At the r²SCAN+D4 level, the (11-20) surface of RbK2Bi (P-6m2) (12.4 Å film) shows a calculated minimum direct band gap of 0.359 eV.
According to HSEsol, the (010) surface of MgBi2O4 (C2/m) (8.4 Å film) has a calculated minimum direct band gap of 3.306 eV.
According to HISS+SOC, monoclinic Ge3S2I2 (C2/m, No. 12) has a calculated minimum direct band gap of 1.595 eV and a harmonic mean of the directional hole effective masses of 0.185 m₀.
According to DFT-HSE06, monoclinic magnesium silver indium selenide (MgAgInSe3) (Cm, No. 8) has a calculated minimum direct band gap of 1.254 eV.
At the DFT-PBEsol level, the (11-20) surface of RbK3Na2As2 (P3m1) (13.3 Å film) (remark: doubtful: the gap is so narrow that the bands may be crossed or inverted) shows a calculated minimum direct band gap of 0.048 eV.
According to GW (G₀W₀@PBEsol), a 2D slab of tetragonal LiO2Cl (P42/ncm, No. 138) (3-layer) (remark: doubtful) has a calculated minimum direct band gap of 6.317 eV.
According to DFT-HSE06, cubic intermetallic Ca2AuBi (Fm-3m, No. 225) (remark: doubtful: the gap is so narrow that the bands may be crossed or inverted) has a calculated minimum direct band gap of 0.061 eV.
According to PBEsol+D3(BJ), a (100)-oriented surface of orthorhombic ordered Hg0.5Zn0.5Se (Pna21, No. 33) (14.3 Å thin film) has a calculated minimum direct band gap of 0.657 eV.